First-principles data

compound	system	functional	remark	Gibbs energy ΔG of the post-reactive complex relative to the reactants at infinite separation (25 °C) [kJ mol⁻¹]
H₂PO₄⁻-mediated Si–N bond breaking in the Si(OH)F₂-NHSiH₃ cluster model of silicon nitride in water	microsolvated by 3 extra waters, 1 mol/L etchant, associative route	r2SCAN-D4/SMD//B3LYP-D4	this method missed its lab check	-31.5
oxidation of the Ge-Ge bond of cluster-model germanium, GeH(OH)₂-GeH₃, by H₂O₂ with added HF in water	nonconcerted oxidation, 3 additional explicit H₂O, 1 M preformed etchant complex	ωB97M-V/C-PCM//B3LYP-D4	this method missed its lab check	-362.8
aqueous cleavage of the Si-H bond of Si-H on the dimer of a nine-atom cage cut from Si(100) and capped with H (a cluster model of silicon) by HF with H3O⁺	extra explicit H2O: 3, etchant: 1 mol/L, preassociated, pathway: direct, no adduct	ωB97M-V/C-PCM//B3LYP-D4	this method missed its lab check; a structure keeps a stray imaginary mode	-31.5
breaking of the In-O bond by aqueous F⁻ in indium silicate modeled as the cluster In(OH)₂(H₂O)-OSi(OH)₃	microsolvated by 3 extra waters, 1 mol/L etchant, metal binds the entering ligand first	LC-ωPBE-D3(BJ)/SMD//B3LYP-D4	this method missed its lab check; includes the metal's uptake of water; the metal may hold too few waters; forms with a further bridge, which can be much lower, were left out	-8.3
hydrolysis of the B-O bond in B(OH)₂-OSi(OH)₃ (a borosilicate glass cluster model) by water in aqueous solution	microsolvated by 6 additional waters, in pure water, associative channel	r2SCAN-D4/SMD//B3LYP-D4	this method missed its lab check	-0.8
aqueous cleavage of the Si-N bond of Si(OH)F₂-NHSiH₃ (a cluster model of silicon nitride) by the HO₂⁻ anion with its O-O bond intact	microsolvated by 3 extra waters, 1 mol/L etchant, associative route	r2SCAN-D4/SMD//B3LYP-D4	this method missed its lab check	-62.6
aqueous oxidation of the Si-Si bond of SiH2(NH2)-SiH3 (a cluster model of silicon-rich nitride) by HO2⁻	microsolvated by 3 additional H2O, c(etchant) = 1 mol/L, oxidation in multiple steps	ωB97M-V/C-PCM//B3LYP-D4	this method missed its lab check	-536.1
oxidation of the Zn–Te bond in the ZnTe cluster model Zn(OH)(H₂O)₂-TeH by Br₂ in aqueous solution	microsolvated by 3 additional H2O, c(etchant) = 1 mol/L, oxidation in multiple steps	r2SCAN-D4/SMD//B3LYP-D4	this method missed its lab check; a structure keeps a stray imaginary mode; includes the metal's uptake of water; the metal may hold too few waters	-202.5
breaking of the Sn-O bond in a cluster model of SnO₂, Sn(OH)₂F-OSn(OH)₃, by aqueous H₂O₂ along a pathway that preserves the latter's O-O bond	microsolvated by 3 extra waters, 1 mol/L etchant, metal binds the entering ligand first	r2SCAN-D4/SMD//B3LYP-D4	this method missed its lab check; includes the metal's uptake of water; the metal may hold too few waters; forms with a further bridge, which can be much lower, were left out	-80.7
aqueous cleavage of the Si-Si bond of SiH(OSiH3)2-SiH3 (a cluster model of silicon's native oxide) by OH⁻ with N(CH3)4⁺	3 additional explicit water molecules, 1 M preassociated etchant, associative pathway	PBE0-D3(BJ)/SMD//B3LYP-D4	this method missed its lab check	-113.4
cleavage of the Si–C bond in Si(OH)₂F-CH₃, a molecular model of low-k organosilicate glass, by the NH₂O⁻ ion in water	microsolvated by 3 extra waters, 1 mol/L etchant, associative route	LC-ωPBE-D3(BJ)/SMD//B3LYP-D4	this method missed its lab check	-104.7
breaking of the Ge-O bond in a cluster model of GeO₂, Ge(OGeH₃)(OH)₂-OGeH₃, on reaction with HF₂⁻ in the aqueous phase	microsolvated by 3 extra waters, 1 mol/L etchant, associative route	LC-ωPBE-D3(BJ)/SMD//B3LYP-D4	this method missed its lab check	3.2
the aqueous cleavage of the Sn-O bond of SnF3-OSi(OH)3 (a cluster model of a silicate of Sn) by H2O2 (keeping its O-O bond)	3 further explicit waters, etchant at 1 mol/L, a path on which the metal first binds the new group	LC-ωPBE-D3(BJ)/SMD//B3LYP-D4	this method missed its lab check; includes the metal's uptake of water; the metal may hold too few waters; forms with a further bridge, which can be much lower, were left out	-89.7
aqueous cleavage of the Si-N bond of SiCl(OH)2-NHSiH3 (a cluster model of nitride with leftover Cl) by two HF	3 additional explicit water molecules, 1 M preassociated etchant, associative pathway	DLPNO-CCSD(T)/CBS//B3LYP-D4 plus ωB97M-V/SMD solvation	this method missed its lab check	-74.1
aqueous cleavage of the Si-N bond of Si(OPO(OH)2)(OH)2-NHSiH3 (a cluster model of nitride in phosphoric acid) by two HF	3 additional explicit water molecules, 1 M preassociated etchant, associative pathway	r2SCAN-D4/SMD//B3LYP-D4	this method missed its lab check	-99.3
cleavage of the Si-N bond in Si(OH)₂F-NHSiH₃ (Si3N4 cluster model) by aqueous F⁻ in the presence of NH₄⁺	3 additional explicit water molecules, 1 M preassociated etchant, associative pathway	ωB97M-V/C-PCM//B3LYP-D4	this method missed its lab check	-24.3